Computed values

BaAg2PbS3 (P21/c) was studied in r2SCAN+rVV10, where its magnetic moment equals 0.0 μB/atom.